At the r2SCAN + spin-orbit coupling level, AcRb3Sb2O6 (space group P-3m1) shows a r2SCAN band gap with spin-orbit coupling of 3.40 eV.